First-principles data

| crystal | space group | functional | states at the Fermi level per eV per atom of its element (W 5d) | states at the Fermi level per eV per atom of its element (Rh 4d) | states at the Fermi level per eV per atom of its element (Pt 5d) |
|---|---|---|---|---|---|
| W$_2$Rh$_4$Pt$_3$ | C2/m | DFT-r2SCAN | 0.82 | 0.98 | 0.57 |